Calculated properties

scalar-relativistic LDA predicts that the isolated neutral Fe–Nb diatomic system (lowest-lying state found, measured from the free-atom dissociation limit) (remark: not checked against measurements) has an interatomic potential at 0.25 Å of 10805.9 eV, an interatomic potential at 0.3 Å of 7056.4 eV, an interatomic potential at 0.35 Å of 4696.5 eV, an interatomic potential at 0.4 Å of 3267.6 eV, an interatomic potential at 0.45 Å of 2337.5 eV and an interatomic potential at 0.5 Å of 1703.8 eV.

scalar-relativistic PBE0 gives an isolated pair of neutral O and Se atoms (lowest electronic state found, relative to the separate atoms) (remark: not checked against measurements) an interatomic potential at 1 Å of 34.17 eV, an interatomic potential at 1.1 Å of 16.37 eV, an interatomic potential at 1.2 Å of 6.117 eV, an interatomic potential at 1.3 Å of 0.392 eV, an interatomic potential at 1.4 Å of -2.634 eV and an interatomic potential at 1.5 Å of -4.057 eV.

scalar-relativistic ωB97M-V predicts that the isolated neutral Pd–Ta diatomic system (lowest-lying state found, measured from the free-atom dissociation limit) (remark: not checked against measurements) has an interatomic potential at 0.4 Å of 7573.3 eV, an interatomic potential at 0.45 Å of 5244.7 eV, an interatomic potential at 0.5 Å of 3690.6 eV, an interatomic potential at 0.6 Å of 1973.9 eV, an interatomic potential at 0.7 Å of 1124.2 eV and an interatomic potential at 0.8 Å of 653.2 eV.

scalar-relativistic LDA gives the isolated neutral Lu–Ir diatomic system (lowest-lying state found, measured from the free-atom dissociation limit) (remark: not checked against measurements) an interatomic potential at 1 Å of 261.8 eV.

scalar-relativistic r²SCAN predicts that an isolated pair of neutral Rb and Tc atoms (lowest electronic state found, relative to the separate atoms) (remark: not checked against measurements; r2SCAN's free Tc atom has a configuration that isn't the lowest in CCSD(T)) has an interatomic potential at 2.8 Å of -0.539 eV.

scalar-relativistic LDA gives the isolated neutral Cl–Sr diatomic system (lowest-lying state found, measured from the free-atom dissociation limit) (remark: not checked against measurements) an interatomic potential at 0.5 Å of 1230.3 eV, an interatomic potential at 0.6 Å of 701.9 eV, an interatomic potential at 0.7 Å of 438.6 eV, an interatomic potential at 0.8 Å of 287.7 eV, an interatomic potential at 0.9 Å of 191.2 eV and an interatomic potential at 1 Å of 126.3 eV.

scalar-relativistic Hartree-Fock gives the isolated neutral Rb–Tl diatomic system (lowest-lying state found, measured from the free-atom dissociation limit) (remark: not checked against measurements; lacks spin-orbit coupling, which matters here) an interatomic potential at 3 Å of 0.445 eV.

scalar-relativistic Hartree-Fock gives the isolated neutral V–Sr diatomic system (lowest-lying state found, measured from the free-atom dissociation limit) (remark: not checked against measurements) an interatomic potential at 0.6 Å of 863.5 eV, an interatomic potential at 0.7 Å of 523.2 eV, an interatomic potential at 0.8 Å of 322.4 eV, an interatomic potential at 0.9 Å of 202.6 eV, an interatomic potential at 1 Å of 131.5 eV and an interatomic potential at 1.1 Å of 87.17 eV.

scalar-relativistic MP2 predicts that the isolated neutral Rh–Ta diatomic system (lowest-lying state found, measured from the free-atom dissociation limit) (remark: not checked against measurements; lacks spin-orbit coupling, which matters here; less sure, as one determinant describes the pair poorly) has an interatomic potential at 1.1 Å of 127.6 eV.

scalar-relativistic LDA gives the isolated neutral Ne–Y diatomic system (lowest-lying state found, measured from the free-atom dissociation limit) (remark: not checked against measurements) an interatomic potential at 0.5 Å of 812.0 eV, an interatomic potential at 0.6 Å of 467.4 eV, an interatomic potential at 0.7 Å of 270.0 eV, an interatomic potential at 0.8 Å of 161.1 eV, an interatomic potential at 0.9 Å of 101.0 eV and an interatomic potential at 1 Å of 66.01 eV.

scalar-relativistic CCSD(T) predicts that the isolated neutral C–Co diatomic system (lowest-lying state found, measured from the free-atom dissociation limit) (remark: not checked against measurements) has an interatomic potential at 0.35 Å of 918.4 eV, an interatomic potential at 0.4 Å of 657.3 eV, an interatomic potential at 0.45 Å of 476.6 eV, an interatomic potential at 0.5 Å of 345.6 eV, an interatomic potential at 0.6 Å of 178.9 eV and an interatomic potential at 0.7 Å of 92.08 eV.

scalar-relativistic PBE0 gives the isolated neutral He–Ta diatomic system (lowest-lying state found, measured from the free-atom dissociation limit) (remark: not checked against measurements; lacks spin-orbit coupling, which matters here) an interatomic potential at 1.2 Å of 8.358 eV, an interatomic potential at 1.3 Å of 5.206 eV, an interatomic potential at 1.4 Å of 3.242 eV, an interatomic potential at 1.5 Å of 2.047 eV, an interatomic potential at 1.6 Å of 1.336 eV and an interatomic potential at 1.8 Å of 0.681 eV.

scalar-relativistic MP2 gives the isolated neutral S–Sc diatomic system (lowest-lying state found, measured from the free-atom dissociation limit) (remark: not checked against measurements; less sure, as one determinant describes the pair poorly) an interatomic potential at 1.1 Å of 47.56 eV and an interatomic potential at 1.4 Å of 11.84 eV.

scalar-relativistic PBE0 predicts that the isolated neutral Sc–Cu diatomic system (lowest-lying state found, measured from the free-atom dissociation limit) (remark: not checked against measurements) has an interatomic potential at 0.2 Å of 11223.9 eV, an interatomic potential at 0.25 Å of 6836.8 eV, an interatomic potential at 0.3 Å of 4389.4 eV, an interatomic potential at 0.35 Å of 2971.1 eV, an interatomic potential at 0.4 Å of 2106.2 eV and an interatomic potential at 0.45 Å of 1537.7 eV.

scalar-relativistic r²SCAN gives the isolated neutral S–Re diatomic system (lowest-lying state found, measured from the free-atom dissociation limit) (remark: not checked against measurements; lacks spin-orbit coupling, which matters here) an interatomic potential at 1 Å of 124.7 eV, an interatomic potential at 1.1 Å of 77.72 eV, an interatomic potential at 1.2 Å of 48.72 eV, an interatomic potential at 1.3 Å of 28.93 eV, an interatomic potential at 1.4 Å of 16.20 eV and an interatomic potential at 1.5 Å of 8.006 eV.

scalar-relativistic Hartree-Fock gives an isolated pair of neutral O and Zn atoms (lowest electronic state found, relative to the separate atoms) (remark: not checked against measurements) an interatomic potential at 0.4 Å of 927.2 eV, an interatomic potential at 0.45 Å of 646.4 eV, an interatomic potential at 0.5 Å of 460.9 eV, an interatomic potential at 0.6 Å of 250.1 eV, an interatomic potential at 0.7 Å of 145.4 eV and an interatomic potential at 0.8 Å of 87.92 eV.

scalar-relativistic CCSD(T) predicts that the isolated neutral C–Zn diatomic system (lowest-lying state found, measured from the free-atom dissociation limit) (remark: not checked against measurements) has an interatomic potential at 0.125 Å of 8704.7 eV, an interatomic potential at 0.15 Å of 6293.7 eV, an interatomic potential at 0.2 Å of 3565.1 eV, an interatomic potential at 0.25 Å of 2200.6 eV, an interatomic potential at 0.3 Å of 1460.2 eV and an interatomic potential at 0.35 Å of 1022.7 eV.

scalar-relativistic CCSD(T) predicts that the isolated neutral Ge–Cd diatomic system (lowest-lying state found, measured from the free-atom dissociation limit) (remark: not checked against measurements) has an interatomic potential at 1.3 Å of 43.85 eV, an interatomic potential at 1.4 Å of 28.25 eV, an interatomic potential at 1.5 Å of 18.26 eV, an interatomic potential at 1.6 Å of 11.77 eV, an interatomic potential at 1.8 Å of 4.424 eV and an interatomic potential at 2 Å of 1.430 eV.

scalar-relativistic MP2 gives the isolated neutral I–Lu diatomic system (lowest-lying state found, measured from the free-atom dissociation limit) (remark: not checked against measurements) an interatomic potential at 0.4 Å of 8226.4 eV, an interatomic potential at 0.45 Å of 5655.0 eV, an interatomic potential at 0.8 Å of 734.7 eV, an interatomic potential at 0.9 Å of 453.9 eV, an interatomic potential at 1 Å of 293.1 eV and an interatomic potential at 1.1 Å of 194.2 eV.

scalar-relativistic ωB97M-V predicts that an isolated pair of neutral Rh and Hg atoms (lowest electronic state found, relative to the separate atoms) (remark: not checked against measurements) has an interatomic potential at 1.5 Å of 33.92 eV, an interatomic potential at 1.6 Å of 21.99 eV, an interatomic potential at 1.8 Å of 8.691 eV, an interatomic potential at 2 Å of 2.885 eV, an interatomic potential at 2.2 Å of 0.347 eV and an interatomic potential at 2.4 Å of -0.558 eV.

scalar-relativistic r²SCAN gives the isolated neutral H–W diatomic system (lowest-lying state found, measured from the free-atom dissociation limit) (remark: not checked against measurements; lacks spin-orbit coupling, which matters here) an interatomic potential at 1 Å of 7.801 eV, an interatomic potential at 1.1 Å of 3.587 eV, an interatomic potential at 1.2 Å of 0.869 eV, an interatomic potential at 1.3 Å of -0.859 eV and an interatomic potential at 1.4 Å of -1.916 eV.

scalar-relativistic LDA predicts that the isolated neutral C–P diatomic system (lowest-lying state found, measured from the free-atom dissociation limit) (remark: not checked against measurements) has an interatomic potential at 0.07 Å of 11617.6 eV, an interatomic potential at 0.1 Å of 6888.4 eV, an interatomic potential at 0.125 Å of 4841.0 eV, an interatomic potential at 0.15 Å of 3581.8 eV, an interatomic potential at 0.2 Å of 2175.3 eV and an interatomic potential at 0.25 Å of 1425.1 eV.

scalar-relativistic PBE0 predicts that an isolated pair of neutral Cd and I atoms (lowest electronic state found, relative to the separate atoms) (remark: not checked against measurements) has an interatomic potential at 0.8 Å of 721.6 eV, an interatomic potential at 0.9 Å of 461.7 eV, an interatomic potential at 1 Å of 292.9 eV, an interatomic potential at 1.1 Å of 186.5 eV, an interatomic potential at 1.2 Å of 120.0 eV and an interatomic potential at 1.3 Å of 78.18 eV.

scalar-relativistic LDA gives the isolated neutral He–Sc diatomic system (lowest-lying state found, measured from the free-atom dissociation limit) (remark: not checked against measurements) an interatomic potential at 0.25 Å of 697.4 eV, an interatomic potential at 0.3 Å of 477.3 eV, an interatomic potential at 0.35 Å of 334.1 eV, an interatomic potential at 0.4 Å of 238.7 eV, an interatomic potential at 0.45 Å of 174.3 eV and an interatomic potential at 0.5 Å of 130.1 eV.